DFT results

| Compound | Space group | Case | Theory | Remark | ω$_{max}$(Γ) [cm^-1] |
|---|---|---|---|---|---|
| orthorhombic Ta$_{5}$Pt | Cmmm, No. 65 | - | hybrid DFT (HSE06) | without LO-TO splitting | 184 |
| orthorhombic SrAgAsO$_{4}$ | Cmcm, No. 63 | - | PET-OMat-S (machine-learned potential) | without LO-TO splitting | 785 |
| cubic TiS$_{2}$ | Fd$\bar{3}$m, No. 227 | - | BEEF-vdW | without LO-TO splitting | 365 |
| trigonal Ga$_{4}$P$_{2}$AsSb | P3m1, No. 156 | - | PET-OMat-S (machine-learned potential) | without LO-TO splitting | 342 |
| tetragonal HfV$_{3}$P$_{2}$ | I4mm, No. 107 | +1.5% biaxial strain in the (110) plane | DFT (PBEsol) | without LO-TO splitting | 404 |
| monoclinic Ra$_{2}$SrCaBr$_{8}$ | C2/m, No. 12 | +2% uniaxial strain along [010] | DFT (r2SCAN) | without LO-TO splitting | 157 |
| trigonal Ge$_{2}$S$_{2}$SeTe | P3m1, No. 156 | - | optB88-vdW | without LO-TO splitting | 341 |
| cubic Al$_{4}$AsBi$_{3}$ | P$\bar{4}$3m, No. 215 | - | DFT (PBEsol) | without LO-TO splitting | 326 |